initially bare Si0.5Ge0.5(100), with buckled dimers (p(2×2)), after adsorbing 3.3 F per nm², removal of one surface atom as GeF4(g), 1.23 nm² cell / RPBE//r²SCAN+rVV10 (remark: not checked against measurements; an upper bound; one random arrangement of the alloy) / removal energy (at the easiest site found, with any ligands taken from the surface) 6.59 eV
Br-covered Cu(100) at a coverage of 11.8 Br atoms/nm², starting from the clean surface, removal of one surface atom as CuBr(g), 1.01 nm² cell / r²SCAN+rVV10 (remark: not checked against measurements; a rebuilt layer, which a real surface needn't reach; an upper bound) / removal energy (at the easiest site found, with any ligands taken from the surface) 2.64 eV
initially clean Ge(100)-p(2×2) with buckled dimers after adsorption of 3.1 F atoms per nm², removal of one surface atom as GeF(g), 1.28 nm² cell / HSE06//r²SCAN+rVV10 (remark: not checked against measurements; an upper bound) / removal energy (at the easiest site found, with any ligands taken from the surface) 4.05 eV
partially F-substituted Si(100)-(2×1):Cl (one Cl per dimer atom, 1.7 Cl nm⁻² exchanged for F), removal of one surface atom as SiF2(g), 1.18 nm² cell / RPBE//r²SCAN+rVV10 (remark: not checked against measurements; an upper bound) / removal energy (at the easiest site found, with any ligands taken from the surface) 4.11 eV
restructured pre-fluorinated m-HfO2(-111) carrying F, after O-to-F exchange of 0.8 O nm⁻² at 2 F per O removed, removal of one surface atom as HfF4(g), 1.31 nm² cell / r²SCAN+rVV10 (remark: not checked against measurements; a rebuilt layer, which a real surface needn't reach; an upper bound) / removal energy (at the easiest site found, with any ligands taken from the surface) 2.74 eV
hydroxylated anatase TiO2(001), with 4.7 terminal OH per nm², after replacing 4.7 OH per nm² by Br, removal of one surface atom as TiBr4(g), 1.28 nm² cell / rev-vdW-DF2//r²SCAN+rVV10 (remark: not checked against measurements; an upper bound) / removal energy (at the easiest site found, with any ligands taken from the surface) 5.53 eV
hydroxylated β-Ga2O3(010) slab with initial terminal and bridging OH densities of 5.8 and 5.8 nm⁻², respectively, and Cl in place of 5.8 OH per nm², removal of one surface atom as GaCl3(g), 1.37 nm² cell / HSE06//r²SCAN+rVV10 (remark: not checked against measurements; an upper bound) / removal energy (at the easiest site found, with any ligands taken from the surface) 2.70 eV
Mo(110) + 0.5 ML O (2×1, 3-fold hollow) + 3.6 F(ads) per nm², removal of one surface atom as MoO2F2(g), 1.12 nm² cell / r²SCAN+rVV10 (remark: not checked against measurements; an upper bound) / removal energy (at the easiest site found, with any ligands taken from the surface) 7.73 eV
I-covered Ag(111) at a coverage of 6.9 I atoms/nm², starting from the clean surface, removal of one surface atom as AgI(g), 0.86 nm² cell / rev-vdW-DF2//r²SCAN+rVV10 (remark: not checked against measurements; a rebuilt layer, which a real surface needn't reach; an upper bound) / removal energy (at the easiest site found, with any ligands taken from the surface) 1.94 eV
initially bare NiSi(010), in the setting Pnma, whose b is the shortest axis, after adsorbing 10.6 H per nm², removal of one surface atom as SiH4(g), 1.13 nm² cell / RPBE//r²SCAN+rVV10 (remark: not checked against measurements; a rebuilt layer, which a real surface needn't reach; an upper bound; the starting surface has a lower form) / removal energy (at the easiest site found, with any ligands taken from the surface) 2.08 eV
rearranged form of amorphous SiO2 with F, after adsorbing 2.8 HF per nm², removal of one surface atom as SiF4(g), 1.45 nm² cell / RPBE//r²SCAN+rVV10 (remark: not checked against measurements; a rebuilt layer, which a real surface needn't reach; an upper bound; one patch of a glass that a learned potential made) / removal energy (at the easiest site found, with any ligands taken from the surface) 0.72 eV
a-Al2O3 with surface OH (rearranged structure) after OH → Br exchange at 5.4 sites/nm², removal of one surface atom as AlBr3(g), 1.11 nm² cell / rev-vdW-DF2//r²SCAN+rVV10 (remark: not checked against measurements; a rebuilt layer, which a real surface needn't reach; an upper bound; one patch of a glass that a learned potential made) / removal energy (at the easiest site found, with any ligands taken from the surface) 4.68 eV
initially clean (100) surface of MgO after 5.7 O per nm² have each been replaced by 2 Cl, removal of one surface atom as MgCl2(g), 1.41 nm² cell / HSE06//r²SCAN+rVV10 (remark: not checked against measurements; a rebuilt layer, which a real surface needn't reach; an upper bound) / removal energy (at the easiest site found, with any ligands taken from the surface) 2.40 eV
4H-SiC(0001), with one H on each top Si atom, after adsorbing 6.1 HF per nm², removal of one surface atom as SiF3(g), 0.98 nm² cell / r²SCAN+rVV10 (remark: not checked against measurements; a rebuilt layer, which a real surface needn't reach; an upper bound; on the hexagonally stacked one of this polytype's two terraces) / removal energy (at the easiest site found, with any ligands taken from the surface) 3.38 eV
RuAl(110) + 23.9 O/nm² (adsorbed on the bare surface), removal of one surface atom as AlO(g), 1.00 nm² cell / rev-vdW-DF2//r²SCAN+rVV10 (remark: not checked against measurements; a rebuilt layer, which a real surface needn't reach; an upper bound; r2SCAN+rVV10's magnetism here may be an artefact) / removal energy (at the easiest site found, with any ligands taken from the surface) 6.92 eV
uncovered Ni(111) surface, removal of one surface atom as Ni(g), 0.62 nm² cell / rev-vdW-DF2//r²SCAN+rVV10 (remark: not checked against measurements; an upper bound) / removal energy (at the easiest site found, with any ligands taken from the surface) 5.96 eV